Calculated properties

tetragonal Al2SrGe2 (space group I4/mmm) by r²SCAN -> computed band gap 0.00 eV
tetragonal Lu2CaH6 (space group I4/mmm) by r²SCAN -> density 6.57 g/cm³, energy above competing phases 29 meV/atom, cohesive energy 3.45 eV/atom, states at Fermi level 0.21 per eV per atom
Cs2TiGa2As4 (space group P42/mcm) by r²SCAN -> volume 29.0 Å³ per atom
orthorhombic AuIrLa2 (space group Pmc2_1) by r²SCAN -> net magnetic moment 0.00 μB per atom